Calculated properties

adsorbed NH3 + adsorbed Cl → adsorbed NH2 + adsorbed HCl on Si-terminated Mo5Si3(110) by RPBE//rev-vdW-DF2 -> transition-state energy relative to the separately adsorbed reactants 1.48 eV
the reaction Ni(tmeda)Cl2* + Al(N(CH3)2)2* → Ni(tmeda)Cl* + Al(N(CH3)2)2Cl* on Al-terminated NiAl(100), tmeda: tetramethylethylenediamine by harmonic transition-state theory on r²SCAN+rVV10//rev-vdW-DF2 (remark: the same calculation in rev-vdW-DF2 missed its lab check on barriers; the barrier may be far too high, as the path may not begin at the reactant's lowest pose) -> base-10 logarithm of the per-site forward rate constant in s⁻¹ at 200 °C and unit coverages -1.5, base-10 logarithm of the per-site forward rate constant in s⁻¹ at 300 °C and unit coverages 1.2, base-10 logarithm of the per-site forward rate constant in s⁻¹ at 400 °C and unit coverages 3.1, log10(k_rev/s⁻¹) at 300 °C, per site at unit coverages -2.1
the reaction SiH2Cl2* → SiHCl2* + H* on Si-terminated tetragonal WSi2(112) precovered with 6.4 Br per nm², 1.24 nm² cell by harmonic transition-state theory on RPBE//rev-vdW-DF2 (remark: the layer has a lower arrangement that the search missed; the barrier may be too high, as the path starts above the reactants' lowest state; the surface itself rearranges; the layer rearranges into a higher form than its reference, and a lower one may exist) -> common logarithm of the reaction probability per surface collision from the gas phase at 300 °C, layer blocking not included -26.9
RuAl in #221, Nb at the Al position by r2SCAN (remark: not checked against measurements) -> solution energy of Nb relative to bulk Nb and bulk Al -0.23 eV
(CH3)3CNH2/Mo(110) with 2.3 EtCp nm⁻² preadsorbed, simulation cell of 1.75 nm² in the surface plane by RPBE//rev-vdW-DF2 (remark: the same calculation in rev-vdW-DF2 missed its lab check on clean surfaces) -> adsorption energy E_ads (negative = bound) 0.56 eV
α-Al2O3, interstitial H neighboring Ca at the Al position, charge -1, spin 1/2, about C1 symmetry, nucleus: Ca with 6 O at 2.07 to 2.29 Å, part of the defect, 2.71 Å from the atom with the most spin by PBEsol on HSE06 geometries (remark: this charge is never the stable one) -> ⁴³Ca nuclear quadrupole coupling constant -3.99 MHz, net spin within the atom's Voronoi cell -0.002 electrons
reaction Rh(cyclo[CH2CHCHCHCHCH])(EtCp)* → Rh(EtCp)* + cyclo[CH2CHCHCHCHCH]* on Rh(100) by optB88-vdW//rev-vdW-DF2 (remark: the same calculation in rev-vdW-DF2 missed its lab check; an adsorbate's ring lies on the surface, and has nearly left its metal; the barrier may be far too high, as the path may not begin at the reactant's lowest pose) -> Ea from the adsorbed reactant 0.76 eV
Co in #225, Sn impurity on the (111) surface, Sn dopant occupying a step-edge Co lattice site, one dopant per 7.3 Å step length, non-reconstructed (332) vicinal slab, 11.3 Å terraces, close-packed B-step with a triangular microfacet by RPBE on rescaled PBEsol geometries -> atomic magnetic moment of tin 0.1 Bohr magnetons
normal As–As bond plus one extra H atom near the interface of Al2O3 with As-terminated In0.5Ga0.5As(001), in In0.5Ga0.5As, 1.2 Å from the lower As-terminated In0.5Ga0.5As(001)/Al2O3 interface (no. 2) by HSE06 (remark: one site in one model; a lower state of another sort isn't counted; the passivant doesn't stay bonded at the defect; not checked against measurements) -> energy gained by binding H, relative to interstitial H 9.1 Å into In0.5Ga0.5As, for EF at the In0.5Ga0.5As valence-band edge 1.35 eV, binding energy of H (positive for bound) referenced to the H interstitial 9.1 Å deep in In0.5Ga0.5As, EF at midgap of In0.5Ga0.5As 1.35 eV, hydrogen binding energy (> 0 if bound) relative to the interstitial 9.1 Å within In0.5Ga0.5As, EF at the CBM of In0.5Ga0.5As 1.35 eV
wurtzite GaN in #186, Pd at the Ga position, charge -1, spin 1, about Cs symmetry, nucleus: N with 3 Ga at 1.87 to 1.91 Å and 1 Pd at 2.15 Å, 2.15 Å from the atom with the most spin, mean of 2 alike by HSE06 -> Np↑ − Np↓ in the atom's PAW sphere 0.071 electrons
HfO2 in Pca21, C on O's site next to C on O's site, charge -1, at a 4-fold site of O, C1 symmetry, local vibrational mode: the 2nd highest of 2, an asymmetric Hf-C-Hf stretch by r2SCAN (remark: its lab check passed, but had no case like this; may lie within the host's longitudinal optical band) -> ¹²C→¹³C isotope shift of the harmonic frequency with both defect C atoms substituted -23.6 cm^-1, ¹⁶O → ¹⁸O isotope shift of the harmonic frequency for a nearby O atom -3.0 cm^-1
H-terminated Si(111) (one H per surface Si atom), band of the symmetric Si-C stretch of CH3 bonded to Si (mixed with the bend of SiH bonded to three Si; one mode per cell) at the reacting site after the step Si-H* + SiMe3(NMe2) → Si-SiMe3* + HNMe2, lateral cell size 1.2 nm² by rev-vdW-DF2 (remark: not checked against measurements; the product may have lower forms) -> IR band intensity per simulation cell (electric field along the surface normal) 0.6 km/mol
diamond-cubic Ge in Fd-3m, Si on Ge's site next to Si on Ge's site, at the measured lattice, charge 0, D3d symmetry, local vibrational mode: the highest of 3, shared by the defect's Si and Si by PBEsol -> harmonic vibrational frequency (64-site supercell, single k-point) 446 cm^-1
reaction Al(iPr-amd)Cl* → Al(iPr-amd)* + Cl* on Al/Cu-terminated θ-CuAl2(101), iPr-amd: N,N'-diisopropylacetamidinate by r²SCAN+rVV10//rev-vdW-DF2 (remark: this method puts whole depositions too far uphill) -> reaction energy with each species adsorbed separately 0.37 eV
amorphous In-Zn oxide (In:Zn = 1:2), O atom (neighbours Zn at 1.93 Å (which has 4 O), Zn at 1.98 Å (4 O), In at 2.02 Å (5 O), Zn at 2.18 Å (5 O)), defect-free, quenched sample 5, 1 eV broadening, energy scale calibrated to ZnO's measured peak by LAK with a full core hole on r²SCAN geometries (remark: such values missed their lab check; a learned potential made the glass) -> oxygen K-edge photoabsorption onset (defined by σ reaching 0.25 Mb) 531.55 eV, O K-edge absorption centroid position in the 528–548 eV window 538.66 eV, O K-edge XAS peak position (1st of 2 peaks) 534.2 eV, energy of the 2nd of 2 maxima in the oxygen K-edge X-ray absorption spectrum 537.9 eV
F adatoms on Al/Cu-terminated η2-CuAl(001), axes b < c < a, simulation cell of 1.23 nm² in the surface plane by rev-vdW-DF2 (remark: the surface itself rearranges; may be far too high, as forms that rebuild the surface were set aside) -> electron work function at a surface coverage of 8.1 nm⁻² 5.94 eV, mean net charge per adsorbate from Bader analysis, coverage 8.1 per nm² -0.89 e
RuTi in #221, interstitial C, energetically preferred site, C with 2 Ru and 4 Ti neighbors by r2SCAN -> partial charge on carbon from Bader analysis -1.48 e, V_Bader(C) 9.3 Å^3
abstraction Ga(CH3)3(g) + O(g) → Ga(CH2)(CH3)2(g) + OH(g) by ωB97X-D3(BJ) -> C–H bond distance (reacting bond, first reactant) 1.10 angstrom, C-H Mayer BO (reacting bond, reactant 1) 0.95, Hirshfeld partial charge on the Ga atom of the first reactant 0.52 e, Hirshfeld (stockholder) charge on the carbon atom at the site of reaction in the first reactant -0.29 e
ZnInGaO4 in R3m, Fe on In's site, ordered model, charge +2, 3 unpaired electrons, no free-carrier scattering, 1e20 defects/cm³ by HSE06 (partly with r²SCAN force constants) + T-matrix and Boltzmann transport (remark: the same calculation in r2SCAN missed its lab check on dopants that give free carriers; the defect's scattering is probably a little low; leaves out scattering by the defect's spin or reorientation; the change in the bonds probably reaches beyond the atoms calculated; the real, disordered material conducts heat much less well) -> phonon thermal conductivity parallel to the c-axis at T = 300 K 15.1 W/mK
polar orthorhombic (Pca21) ZrO2 with Sc on 12.5% of the cation sites and Mo on 6.25% of the cation sites, zero stress, single Zr26Sc4Mo2O64 SQS, homogeneous polarization switching via Pbcm, O ions crossing the cation planes by PBEsol (remark: the same calculation in r2SCAN+rVV10 missed its lab check; real films switch at far lower fields) -> forward-switching intrinsic Ec, from the steepest gradient of the energy–polarization path 15.2 MV/cm, ideal coercive field from the steepest point of the switching energy profile, backward 15.3 MV/cm
hydrogen interstitial (H_i) in a-In-W-Zn-O with In:W:Zn = 3:1:2, charge -1, H coordinated by Zn at 1.68 Å and In at 1.93 Å, nearest-neighbour O of H at 2.74 Å by r2SCAN (remark: a learned potential made the glass; this method's wavenumbers just missed their lab check) -> highest-frequency H vibrational mode (harmonic) 1466 cm^-1, Bader net charge on hydrogen -0.45 e
CoSi in #198, atomic site-swapping disorder, degree of long-range order 0.75 on a scale from 0 (random) to 1 (ordered), ferromagnetic initial guess by r²SCAN on PBEsol geometries (remark: this functional tends to overestimate metals' moments) -> N(EF) 0.40 states/(eV atom), excess energy per atom over the defect-free crystal 0.245 eV atom⁻¹
the gas-phase protolysis SiHCl3 + CH3C(O)OH → SiCl3OC(CH3)(O) + H2 by transition-state theory with Eckart tunneling on CCSD(T)//ωB97X-D3(BJ) (remark: the same calculation in ωB97M-V missed its lab check on rates) -> decadic logarithm of the reaction rate constant in cm³ per molecule per second at 100 °C in the high-pressure limit -27.5, decadic logarithm of the reaction rate constant in cm³ per molecule per second at 200 °C in the high-pressure limit -25.0, decadic logarithm of the reaction rate constant in cm³ per molecule per second at 300 °C in the high-pressure limit -23.2, decadic logarithm of the reaction rate constant in cm³ per molecule per second at 400 °C in the high-pressure limit -22.0
C on O's site with added H near the interface of amorphous HfO2 on amorphous InGaZnO4, 1.0 Å into the amorphous InGaZnO4 from interface 2 by TASK (remark: one site in one model; one charge is only metastable; the glass itself may hold the carrier; includes a wider rearrangement of the stack; the same calculation in HSE06 missed its lab check) -> trap energy ET − EV for the +3/+2 transition, with respect to the a-InGaZnO4 valence band 2.69 eV